Simulation summary

Q: What does G₀W₀@r2SCAN give for monoclinic CaThNb2O8 (C2)?
A: The calculated difference between the direct and fundamental G0W0 band gaps without excitonic effects is 0.16 eV.

Task: estimate the G₀W₀@r2SCAN result for orthorhombic ordered Ga0.75Al0.25N (Pmn2_1).
Answer: calculated difference between the direct and fundamental G0W0 band gaps without excitonic effects 0.00 eV

Q: What does G₀W₀@r2SCAN give for monoclinic Ba2ZnPdO4 (C2/c)?
A: The calculated difference between the direct and fundamental G0W0 band gaps without excitonic effects is 0.07 eV.

Q: What does G₀W₀@r2SCAN give for rhombohedral strontium hexafluorosilicate (R-3)?
A: The calculated difference between the direct and fundamental G0W0 band gaps without excitonic effects is 0.21 eV.

Q: What does G₀W₀@r2SCAN give for monoclinic C12H8N4S2 (P2_1/c)?
A: The calculated difference between the direct and fundamental G0W0 band gaps without excitonic effects is 0.19 eV.

Q: What does G₀W₀@r2SCAN give for orthorhombic rubidium tetrafluoroborate (Pnma)?
A: The calculated difference between the direct and fundamental G0W0 band gaps without excitonic effects is 0.03 eV.

Q: What does G₀W₀@r2SCAN give for SnNbO3F (Pna21)?
A: The calculated difference between the direct and fundamental G0W0 band gaps without excitonic effects is 0.13 eV.

Q: What does G₀W₀@r2SCAN give for orthorhombic strontium tetraborate (Pmn2_1)?
A: The calculated difference between the direct and fundamental G0W0 band gaps without excitonic effects is 0.40 eV.

Task: estimate the G₀W₀@r2SCAN result for rhombohedral Mg2AlNbO6 (R3).
Answer: calculated difference between the direct and fundamental G0W0 band gaps without excitonic effects 0.20 eV

Q: What does G₀W₀@r2SCAN give for triclinic BaMoO3F2 (P-1)?
A: The calculated difference between the direct and fundamental G0W0 band gaps without excitonic effects is 0.10 eV.

Q: What does G₀W₀@r2SCAN give for triclinic La2NI3 (P-1)?
A: The calculated difference between the direct and fundamental G0W0 band gaps without excitonic effects is 0.02 eV.

Task: estimate the G₀W₀@r2SCAN result for hexagonal Na3Ba3GaAs4 (P6_3mc).
Answer: calculated difference between the direct and fundamental G0W0 band gaps without excitonic effects 0.00 eV

Q: What does G₀W₀@r2SCAN give for monoclinic LiBe4In4Al5Si6N20 (Pc)?
A: The calculated difference between the direct and fundamental G0W0 band gaps without excitonic effects is 0.19 eV.

Task: estimate the G₀W₀@r2SCAN result for InAl4N5 (P21).
Answer: calculated difference between the direct and fundamental G0W0 band gaps without excitonic effects 0.00 eV

Q: What does G₀W₀@r2SCAN give for orthorhombic Be2AlPN4 (Pmn2_1)?
A: The calculated difference between the direct and fundamental G0W0 band gaps without excitonic effects is 0.14 eV.

Q: What does G₀W₀@r2SCAN give for SnP2S6 (R3)?
A: The calculated difference between the direct and fundamental G0W0 band gaps without excitonic effects is 0.29 eV.

Task: estimate the G₀W₀@r2SCAN result for monoclinic LuMoO4F (P2_1/c).
Answer: calculated difference between the direct and fundamental G0W0 band gaps without excitonic effects 0.11 eV

Task: estimate the G₀W₀@r2SCAN result for orthorhombic CsScGeS4 (I222).
Answer: calculated difference between the direct and fundamental G0W0 band gaps without excitonic effects 0.00 eV

Task: estimate the G₀W₀@r2SCAN result for tetragonal potassium orthovanadate (I-42m).
Answer: calculated difference between the direct and fundamental G0W0 band gaps without excitonic effects 0.22 eV

Q: What does G₀W₀@r2SCAN give for orthorhombic SrHgSb2O7 (Imma)?
A: The calculated difference between the direct and fundamental G0W0 band gaps without excitonic effects is 0.62 eV.

Task: estimate the G₀W₀@r2SCAN result for ScMoO4F (P4/nmm).
Answer: calculated difference between the direct and fundamental G0W0 band gaps without excitonic effects 0.00 eV

Task: estimate the G₀W₀@r2SCAN result for GaAlS3 (Pnma).
Answer: calculated difference between the direct and fundamental G0W0 band gaps without excitonic effects 0.02 eV

Q: What does G₀W₀@r2SCAN give for Zn7Be5Si6O24 (P1)?
A: The calculated difference between the direct and fundamental G0W0 band gaps without excitonic effects is 0.01 eV.

Task: estimate the G₀W₀@r2SCAN result for trigonal magnesium fluorosilicate (P-31c).
Answer: calculated difference between the direct and fundamental G0W0 band gaps without excitonic effects 0.04 eV